{"formula": "RhAu2Zn3", "sg": "P4/mmm", "case": "(110) surface, 6.4 Å film", "xc": "r2SCAN meta-GGA", "mean distance to the nearest neighbour [Å]": 2.639, "distance between the film's outermost nuclei [Å]": 4.375, "shortest distance between two atoms [Å]": 2.526}
{"formula": "La4Ir2Rh", "sg": "C2/m", "case": "(110) surface, 12.2 Å film", "xc": "r2SCAN meta-GGA", "mean distance to the nearest neighbour [Å]": 2.775, "distance between the film's outermost nuclei [Å]": 10.96, "shortest distance between two atoms [Å]": 2.707}